Calculated properties

At the PBE level, HfTa (No. 65) shows a volume per atom of 20.0 Å3/atom.
According to BLYP, Ru₃Ir (No. 25) has a volume per atom of 14.6 Å3/atom.
At the GFN1-xTB (tight binding) level, NbW₃S₈ (No. 187) shows a volume per atom of 16.9 Å3/atom.
At the PBE+D3(BJ) level, ordered Sb₂S₁.₅Se₁.₅ (No. 11) (-0.5% biaxial strain parallel to (001)) shows a volume per atom of 24.8 Å3/atom.